We ran HSE06 hybrid DFT on YCr₂AlO₆ (space group R3) (R3-ordered, unlike-pair fraction 12%) (remark: not the ground state) and found that its calculated energy band gap is 4.21 eV.